Task: estimate the r²SCAN result for Si-terminated fluorite CoSi2(111) roughened by 0.5 monolayer of its own atoms on random lattice sites (mean over 2 realizations, cleaved with the outermost layer 0.77 Å above the underlying (Co) layer, in-plane cell area 147 Å²) (remark: not checked against measurements; a lower electronic state was found but not used).
Answer: fraction of reflected electrons with conserved in-plane wavevector 0.32 and electron band-switching probability on reflection 0.56

Q: What does vdW-DF2 give for HfBr4 adsorbed on bare Co(0001) (coverage 1.19 per nm², intact)?
A: The shortest bond from adsorbate Hf to surface Co is 2.40 Å.

Task: estimate the rev-vdW-DF2 result for MoOI3 adsorbed on Mo(110) (remark: this method missed its lab check on binding energies; some starts fell apart, so it may be short-lived).
Answer: harmonic-oscillator adsorption free energy at 10 Pa, 200 °C -5.42 eV, harmonic-oscillator adsorption free energy at 10 Pa, 300 °C -5.11 eV and harmonic-oscillator adsorption free energy at 10 Pa, 400 °C -4.80 eV

Q: What does HSE give for wurtzite Al₀.₆₇Sc₀.₃₃N with oxygen substituted on 12.5% of anion sites and a compensating cation-vacancy concentration of 4.17% of cation sites (zero external stress, random alloy modelled by one Al₃₀Sc₁₆N₄₂O₆ SQS) (remark: not checked against measurements)?
A: The a lattice parameter is 3.273 Å and the unit-cell parameter c is 4.962 Å.

Q: What does r2SCAN ΔSCF on r2SCAN+rVV10 geometries give for a surface Si atom (bonded to 3 Si, and to In of the adsorbate; 1.2 Å below the adsorbate-free surface's top heavy atom; one of 2 alike) beside reacted InMe3 (split into CH3In (on Si) and 2 × CH3 (on Si)) on H-terminated Si(100)-(2×1) (one H per dimer atom) (coverage 0.85 × 10¹⁴ cm⁻²) (remark: its lab check passed, but had no case like this; other products may be lower)?
A: The Si 2p3/2 XPS binding energy referred to the vacuum level of the surface before adsorption and calibrated to a single measured peak is 103.65 eV, the binding energy offset of the silicon 2p3/2 photoemission peak from the substrate's own peak is -0.20 eV, the initial-state Si 2p3/2 chemical shift referenced to the substrate signal is -0.19 eV and the final-state contribution to the Si 2p3/2 core-level shift relative to the substrate peak is -0.01 eV.

Q: What does B3LYP-D4/C-PCM with no outer waters give for aqueous-phase [Ta(C₆H₅O)(OH)₄(H₂O)] (octahedral, singlet, ligand bound by 1 phenolic O; ligand, in any protonation state: phenolate)?
A: The distance from the most positive H to its bonded O atom is 0.972 Å, the zero-point energy is 444.1 kJ/mol and the coordination number of Ta is 6.

Q: What does rev-vdW-DF2//r2SCAN+rVV10 give for hydroxylated monoclinic HfO2(-111), with 2.3 terminal OH and 2.3 bridging OH per nm², after replacing 1.5 OH per nm² by Br (1.31 nm² cell)?
A: The change in the vacuum level from the unmodified surface, with potentials aligned deep in the slab is 0.20 eV.

Task: estimate the ωB97M-V//ωB97X-D3(BJ) result for the gas-phase dissociation SiH2(iPr)⁺ → SiH(iPr)⁺ + H (remark: not checked against measurements).
Answer: D(0 K) 3.83 eV

Q: What does r2SCAN+rVV10 give for the reaction SiMe3Cl → SiMe3* + Cl* (dissociative adsorption) on bare TiN(100) facet (surface cell area 1.16 nm²) (remark: not checked against measurements)?
A: The reaction energy ΔE, separated reactants → product is -0.98 eV and the reaction energy at the most stable site found, from separated reactants to product is -1.43 eV.

Q: What does r2SCAN+rVV10 give for planar-constrained hexagonal h-AlN with 16.7% of the cations replaced by Y (pinned to the wurtzite polymorph's (0001) surface mesh, biaxial in-plane strain of -2%, cation disorder from a single Al₄₀Y₈N₄₈ SQS) (remark: not checked against measurements)?
A: The a lattice parameter is 3.159 Å and the unit-cell parameter c is 4.912 Å.

Task: estimate the r2SCAN with semicore states result for an O atom (bonded to 1 In, 1 Ga and 2 Zn at 1.86 to 2.24 Å) in amorphous oxide with a metal composition of In:Ga:Zn = 5:1:6 (quenched sample no. 3, free of defects) (remark: such values missed their lab check; a learned potential made the glass).
Answer: ¹⁷O quadrupole coupling C_Q (eQV_zz/h) -3.99 MHz

Task: estimate the DFT-LDA result for wurtzite AlN with Sc on 37.5% of the cation sites (stress-free, one quasi-random Al30Sc18N48 cell) (remark: the same calculation in HSE06 missed its lab check).
Answer: calculated band-gap energy (counting any defect levels) 3.10 eV

Task: estimate the r2SCAN+rVV10 result for a freestanding ZrO₂ membrane with (101) faces and 5 cation layers, derived from the tetragonal P42/nmc polymorph (indexed with a = 3.6 Å, b = 3.6 Å, c = 5.2 Å, coverage of 4 H₂O per 45 Å² on each surface) (remark: not checked against measurements).
Answer: σ_surf along the 7.19 Å cell vector (tension-positive convention) -1.37 N/m, tension-positive surface stress at right angles to the cell's 7.19 Å side 0.94 N/m and absolute shear surface stress along the 7.19 Å lattice vector 0.01 N/m

Task: estimate the HSE result for LaAg₂ (Imma) (r2SCAN-optimized geometry with lattice parameters a < b < c).
Answer: average carrier speed at the Fermi level 5.29 ×10⁵ m/s

Q: What does TASK give for a near-interface oxygen vacancy with H and F added to it in the a-SiO₂/a-InGaZnO₄ stack (model 2) (z = 6.6 Å into amorphous InGaZnO₄, with z = 0 at interface 1) (remark: one site in one model; shallow levels aren't counted)?
A: The stable charge state q at E_F = E_V (amorphous InGaZnO₄) is 2 e and the most stable charge state when E_F lies at the CBM of a-InGaZnO₄ is 0.00 e.

Q: What does r2SCAN+rVV10 give for a shorted capacitor of tetragonal (P42/nmc) HfO2 (100) between Si-ended CoSi2(001) electrodes (8 cation planes thick, clamped to the polar phase's lattice, pseudocubic indices, fourfold axis in the plane along the polar phase's long axis, fluorite-type CoSi2 strained to fit the film, abrupt single-domain model) (remark: the same calculation in HSE06 missed its lab check; the electrode is strained by up to 5.6%; the film's middle turned polar)?
A: The electron barrier height averaged over both interfaces is 2.03 eV and the Φ_Bp (mean of top and bottom interfaces) is 2.94 eV.

Q: What does r2SCAN-D4//ωB97X-D3(BJ) give for the gas-phase dissociative ionization e⁻ + pyrrolidine → C4H8N (SMILES [CH]1CCCN1) + H⁺ + 2 e⁻?
A: The reaction threshold energy from thermochemistry at 0 K is 17.18 eV.

Q: What does HSE give for polar orthorhombic (space group No. 29) ZrO₂ with Si on 6.25% of cation sites and uncompensated V_O on 3.12% of the O sublattice (stress-free, one Zr₃₀Si₂O₆₂ SQS, monodomain, 1 = long axis, 3 = polarization direction with fluorite as the nonpolar reference) (remark: not checked against measurements)?
A: The piezoelectric coefficient e33 is -1.21 C/m², the piezoelectric coefficient e31 is -1.44 C/m², the piezoelectric coefficient e32 is -1.12 C/m², the piezoelectric coefficient e15 is -0.21 C/m² and the piezoelectric coefficient e24 is 0.61 C/m².

Q: What does DD-r2SCAN give for C on O's site next to a vacancy of O in α-Al2O3 (R-3c) (in its lowest form at each charge) (remark: not checked against measurements)?
A: The Ω_rel at q = 0 is 8.0 Å3, the biaxial strain coefficient of the formation energy, (001) plane, tensile strain positive, charge state q = 0 is -134 meV/%, the strain sensitivity of the defect formation energy under [100] uniaxial tensile stress, signed minimum over orientations (q = 0) is -146 meV/% and the strain derivative of the defect formation energy for uniaxial stress along [100] (tensile strain positive), charge state 0, maximum over defect orientations is 30 meV/%.

Q: What does ωB97M-V/SMD//B3LYP-D4 give for the breaking of the Sn-O bond in a cluster model of SnO₂, Sn(OH)₂F-OSn(OH)₃, on reaction with HF in the aqueous phase (pathway with the entering group first bound to the metal, at 1 M etchant with 3 more explicit waters) (remark: this method missed its lab check; rough, as its top isn't a saddle; the metal has fewer neighbors than in many solids, so may react far more easily than its film; the metal may hold too few waters; ωB97M-V's barriers on metals are below measured ones; forms with a further bridge, which can be much lower, were left out)?
A: The largest free energy barrier at 25 °C measured from the reactants or any preceding minimum is 59.5 kJ/mol and the log10(k_Eyring/s⁻¹) per bond at 25 °C with 1 mol/L etchant is 2.4.

Task: estimate the ωB97X-D3(BJ) result for gaseous SnMe3(OH)⁺ (doublet, cation of: hydroxotrimethyltin).
Answer: highest Hirshfeld-integrated spin density on a single methyl ligand 0.72 and Hirshfeld N_α − N_β for the hydroxo ligand 0.07

Q: What does transition-state theory on r2SCAN+rVV10 (no better than guessing on published processes) give for the initial uptake of bis(cyclopentadienyl)cobalt after the inhibitor acetylacetone (enol) (100 Pa; a layer with a one-molecule gap in each cell wherever it stays) on pair of bare Co(0001) and, as its reference, amorphous SiO₂ with 4.1 OH/nm² (precursor supplied at 10 Pa) (remark: this method missed its lab check on sticking probabilities; first steps on ideal surfaces, not a film's selectivity; one patch of a glass that a learned potential made; the slab has a lower form; this approach missed its lab check on selectivity; uptake on Co(0001) may be too high)?
A: The lg of the substrate-to-substrate uptake rate ratio, Co(0001) divided by SiO₂, T = 150 °C is 5.7, the lg of the substrate-to-substrate uptake rate ratio, Co(0001) divided by SiO₂, T = 250 °C is 4.5 and the lg of the substrate-to-substrate uptake rate ratio, Co(0001) divided by SiO₂, T = 350 °C is 3.8.

Task: estimate the HSE06 (partly with r2SCAN force constants) + T-matrix and Boltzmann transport result for the As_Al defect in AlSb (charge state q = 0) (remark: the same calculation in r2SCAN missed its lab check; from a small supercell, whose images affect the defect strongly).
Answer: lattice thermal conductivity at 300 K for a defect concentration of 1 × 10¹⁷ cm⁻³ 68.2 W/(m K), κ_L at 300 K with 1 × 10¹⁸ defects/cm³ 64.7 W/(m K), phonon contribution to the thermal conductivity at 300 K with 1 × 10¹⁹ defects per cm³ 48.1 W/(m K), phononic thermal conductivity at 300 K with 1 × 10²⁰ defects per cubic centimeter 20.4 W/(m K) and k_L (300 K, defect conc. 1e21 cm⁻³) 5.83 W/(m K)

Q: What does B3LYP-D4/C-PCM give for the first intermediate in the aqueous cleavage of the Si-H bond of Si(GeH3)F2-H (a cluster model of SiGe) by HF2⁻ (3 further explicit waters, etchant at 1 mol/L, associative path; at this point: adduct)?
A: The d(Si–H) for the bond to the leaving group is 1.481 Å.